{"formula": "gaseous NiF(dmap)", "case": "name: (1-dimethylamino-2-propoxo)fluoronickel", "xc": "G0W0@ωB97X-D3(BJ)//ωB97X-D3(BJ)", "remark": "not checked against measurements", "vertical ionization energy from occupied level 13 (counted from the HOMO, degenerate levels as one) [eV]": 12.4, "vertical ionization energy from occupied level 14 (counted from the HOMO, degenerate levels as one) [eV]": 12.7, "vertical ionization energy from occupied level 15 (counted from the HOMO, degenerate levels as one) [eV]": 12.8, "vertical ionization energy from occupied level 16 (counted from the HOMO, degenerate levels as one) [eV]": 13.0, "vertical ionization energy from occupied level 17 (counted from the HOMO, degenerate levels as one) [eV]": 13.1, "vertical ionization energy from occupied level 18 (counted from the HOMO, degenerate levels as one) [eV]": 13.3}
{"formula": "gaseous BMe2(PH3)", "case": "name: dimethyl(phosphine)boron", "xc": "G0W0@ωB97X-D3(BJ)//ωB97X-D3(BJ)", "remark": "not checked against measurements", "vertical ionization energy from occupied level 13 (counted from the HOMO, degenerate levels as one) [eV]": 15.7, "vertical ionization energy from occupied level 14 (counted from the HOMO, degenerate levels as one) [eV]": 21.6, "vertical ionization energy from occupied level 15 (counted from the HOMO, degenerate levels as one) [eV]": 21.6, "vertical ionization energy from occupied level 16 (counted from the HOMO, degenerate levels as one) [eV]": 22.6}
{"formula": "gaseous TiF4(NCMe)", "case": "name: (acetonitrile)tetrafluorotitanium", "xc": "G0W0@ωB97X-D3(BJ)//ωB97X-D3(BJ)", "remark": "not checked against measurements", "vertical ionization energy from occupied level 13 (counted from the HOMO, degenerate levels as one) [eV]": 30.3, "vertical ionization energy from occupied level 14 (counted from the HOMO, degenerate levels as one) [eV]": 35.5}
{"formula": "gaseous Hf(OMe)4(AsH3)", "case": "name: (arsine)tetramethoxohafnium", "xc": "G0W0@ωB97X-D3(BJ)//ωB97X-D3(BJ)", "remark": "not checked against measurements", "vertical ionization energy from occupied level 13 (counted from the HOMO, degenerate levels as one) [eV]": 21.1, "vertical ionization energy from occupied level 14 (counted from the HOMO, degenerate levels as one) [eV]": 21.5, "vertical ionization energy from occupied level 15 (counted from the HOMO, degenerate levels as one) [eV]": 29.6}
{"formula": "gaseous MnO2Cl", "case": "name: chlorodioxomanganese", "xc": "G0W0@ωB97X-D3(BJ)//ωB97X-D3(BJ)", "remark": "not checked against measurements; a ground state's spin is unsure", "vertical ionization energy from occupied level 13 (counted from the HOMO, degenerate levels as one) [eV]": 14.9, "vertical ionization energy from occupied level 14 (counted from the HOMO, degenerate levels as one) [eV]": 15.1, "vertical ionization energy from occupied level 15 (counted from the HOMO, degenerate levels as one) [eV]": 15.2, "vertical ionization energy from occupied level 16 (counted from the HOMO, degenerate levels as one) [eV]": 15.6, "vertical ionization energy from occupied level 17 (counted from the HOMO, degenerate levels as one) [eV]": 15.7, "vertical ionization energy from occupied level 18 (counted from the HOMO, degenerate levels as one) [eV]": 16.1}
{"formula": "gaseous HfCl3(NMe2)", "case": "name: trichloro(dimethylamido)hafnium", "xc": "G0W0@ωB97X-D3(BJ)//ωB97X-D3(BJ)", "remark": "not checked against measurements", "vertical ionization energy from occupied level 13 (counted from the HOMO, degenerate levels as one) [eV]": 16.2, "vertical ionization energy from occupied level 14 (counted from the HOMO, degenerate levels as one) [eV]": 16.6, "vertical ionization energy from occupied level 15 (counted from the HOMO, degenerate levels as one) [eV]": 20.7, "vertical ionization energy from occupied level 16 (counted from the HOMO, degenerate levels as one) [eV]": 23.7, "vertical ionization energy from occupied level 17 (counted from the HOMO, degenerate levels as one) [eV]": 24.5, "vertical ionization energy from occupied level 18 (counted from the HOMO, degenerate levels as one) [eV]": 28.0}